DFT results

We ran PET-MAD-S 1.6 (machine-learned potential) on a (11-20)-oriented surface of rhombohedral GeSnSTe (space group R3m) (4.2 Å film) and found that its surface energy per unit area is 0.21 J m⁻².
When a (001)-oriented surface of pyrite-type GeO2 (4.8 Å film) is calculated with LDA, the EA is 6.70 eV.
We ran r2SCAN on a neutral vacant Rh site (Va_Rh) (next to 4 Hf, 1 In, 3 Li and 6 Rh) in rhombohedral LiHf2Rh4In (space group R-3m) (32-atom cell) and found that its D(E) averaged from about 0.4 eV below to about 0.4 eV above E_F is 0.345 states/eV per atom.
When HgZn2SeTe2 (space group P3m1) is calculated with PBEsol (remark: doubtful), the polycrystalline shear modulus in the Voigt-Reuss-Hill approximation is 16.07 GPa, the Young's modulus (Voigt–Reuss–Hill average) is 43.52 GPa, the C11 is 69.89 GPa, the C12 is 42.49 GPa, the C13 is 33.12 GPa and the C33 is 91.47 GPa.
When the (110) surface of β-SrSi2 (space group I41/amd) (6.2 Å film) is calculated with PBEsol, the surface energy per unit area is 0.79 J m⁻².
When trigonal HfZr2CN2 (space group P3m1) is calculated with PBEsol, the B_0 is 264 GPa.
We ran PBEsol on tetragonal BaSrHfTiO6 (space group I-4) and found that its effective mass of electrons is 0.66 m₀.
We ran PBE on the (11-20) surface of Cd3ZnSe2Te2 (space group P3m1) (4.4 Å film) and found that its ⟨d_NN⟩ is 2.598 Å, its slab thickness between the outermost nuclei is 3.062 Å and its shortest interatomic distance is 2.407 Å.
We ran PBE+D3(BJ) on Ga-site Si (Si_Ga) (site 1 of 4) in trigonal Ga4TeSe2S (space group P3m1) (1 in 16) and found that its substitution energy is 1.29 eV.
When Se-site Br (Br_Se) (site 2 of 2) in trigonal Pt4TeS3Se4 (space group P3m1) (1 in 12) is calculated with PBEsol, the substitution energy is 0.28 eV.
We ran PBEsol on a neutral vacant O site (Va_O) (site 1 of 2) in tetragonal LaSi2TaO8 (space group I-4m2) (36-atom cell, from the pure elements) and found that its formation energy is 5.51 eV.
We ran SCAN on the (11-20) surface of CsNaCl2 (space group R-3m) (8.9 Å film) and found that its EA is 1.06 eV.